Calculated properties

## amorphous SiBCN with 8% H (modelled as Si28B24N54C8H10), reaction B-C + H2 → B-H + H-C of one molecule with one B-C bond, at one 1.61 Å bond picked as typical, with the attacked B bonded to 2 N and 1 C, and the leaving C to 1 B and 3 Si at angles of 102°, 110° and 132° to the bond
r2SCAN+rVV10 results
remark: this method missed its lab check on reaction energies; the glass is a bond-switching model; this glass's gap and easiest reactions may be those of defects
free energy of reaction (each gas at 1 bar, 25 °C): 0.81 eV
free energy of reaction (each gas at 1 bar, 400 °C): 1.31 eV
free energy of reaction (each gas at 1 bar, 900 °C): 1.99 eV

## organosilicate glass (SiCOH) with CH3/Si = 2/3 (Si27C18O45H54 model), reaction Si-CH3 + H2O → Si-OH + CH4 of one molecule with one Si-CH3 bond, single site chosen for a low-energy product: bond length 1.84 Å, Si under attack with 3 O and 1 C neighbors, departing C with 3 H and 1 Si neighbors and angles to the bond of 107°, 112° and 113°
r2SCAN+rVV10 results
remark: this method missed its lab check on reaction energies; the glass is a bond-switching model
free energy of reaction (each gas at 1 bar, with the by-product removed to the gas, 25 °C): -1.31 eV
free energy of reaction (each gas at 1 bar, with the by-product removed to the gas, 400 °C): -1.27 eV
free energy of reaction (each gas at 1 bar, with the by-product removed to the gas, 900 °C): -1.19 eV

## amorphous Si46N32C26H28 (SiCN:H, [H] = 21 at.%), reaction Si-H + NH3 → Si-NH2 + H2 of one molecule with one Si-H bond, attack at Si bearing 1 H and 3 C, leaving H attached to 1 Si, at one 1.49 Å bond selected for a low-energy TS
r2SCAN+rVV10 results
remark: this method missed its lab check on reaction energies; the glass is a bond-switching model; this glass's gap and easiest reactions may be those of defects
free energy of reaction (each gas at 1 bar, with the by-product removed to the gas, 25 °C): -0.63 eV
free energy of reaction (each gas at 1 bar, with the by-product removed to the gas, 400 °C): -0.55 eV
free energy of reaction (each gas at 1 bar, with the by-product removed to the gas, 900 °C): -0.49 eV

## Si2N2O (amorphous), reaction Si-O + HCl → Si-Cl + H-O of one molecule with one Si-O bond, site selected as typical, Si–O distance 1.6 Å, first shell of 3 O and 1 N for the attacked Si and 2 Si for the leaving O, Si–O–Si = 145°
r2SCAN+rVV10 results
remark: this method missed its lab check on reaction energies; a learned potential made the glass; other bonds change too; the attacked bond doesn't fully break
free energy of reaction (each gas at 1 bar, 25 °C): 2.24 eV
free energy of reaction (each gas at 1 bar, 400 °C): 2.86 eV
free energy of reaction (each gas at 1 bar, 900 °C): 3.67 eV

## Al2O3 (amorphous), reaction Al-O + CH3OH → Al-OCH3 + H-O of one molecule with one Al-O bond, one scissile bond of 2.08 Å selected for a low-lying transition state, with 5 O around the target Al and 3 Al around the leaving O, whose other bonds are at 88° and 125° to it
r2SCAN+rVV10 results
remark: this method missed its lab check on reaction energies; a learned potential made the glass; other bonds change too; the search is unsure in glasses with a metal; the attacked bond doesn't fully break
free energy of reaction (each gas at 1 bar, 25 °C): 1.29 eV
free energy of reaction (each gas at 1 bar, 400 °C): 2.06 eV
free energy of reaction (each gas at 1 bar, 900 °C): 3.04 eV

## HfSiO4 (amorphous), reaction Hf-O + NH3 → Hf-NH2 + H-O of one molecule with one Hf-O bond, representative scissile bond of 2.16 Å, attacked Hf center 7-fold coordinated by O, departing O 3-fold by Hf, angled 90° and 147° from that bond
r2SCAN+rVV10 results
remark: this method missed its lab check on reaction energies; a learned potential made the glass; other bonds change too; the search is unsure in glasses with a metal; the attacked bond doesn't fully break
free energy of reaction (each gas at 1 bar, 25 °C): 1.09 eV
free energy of reaction (each gas at 1 bar, 400 °C): 1.75 eV
free energy of reaction (each gas at 1 bar, 900 °C): 2.59 eV

## hydrogenated amorphous silicon carbide (SiC:H) with 42% H (modelled as Si40C44H60), reaction Si-H + HCl → Si-Cl + H2 of one molecule with one Si-H bond, at one 1.49 Å bond picked for a low transition state and for a low product, with the attacked Si bonded to 1 H and 3 C, and the leaving H to 1 Si
r2SCAN+rVV10 results
remark: this method missed its lab check on reaction energies; the glass is a bond-switching model
free energy of reaction (each gas at 1 bar, with the by-product removed to the gas, 25 °C): -1.09 eV
free energy of reaction (each gas at 1 bar, with the by-product removed to the gas, 400 °C): -1.01 eV
free energy of reaction (each gas at 1 bar, with the by-product removed to the gas, 900 °C): -0.93 eV

## non-crystalline SiOCN with 11 atom % H (represented by Si40O40N18C10H14), reaction Si-N + HCl → Si-Cl + H-N of one molecule with one Si-N bond, one representative scissile bond of 1.81 Å making angles of 106° and 127° at N, first shells: 2 O and 2 N around the attacked Si, 3 Si around the leaving N
r2SCAN+rVV10 results
remark: this method missed its lab check on reaction energies; the glass is a bond-switching model
free energy of reaction (each gas at 1 bar, 25 °C): 1.45 eV
free energy of reaction (each gas at 1 bar, 400 °C): 2.06 eV
free energy of reaction (each gas at 1 bar, 900 °C): 2.84 eV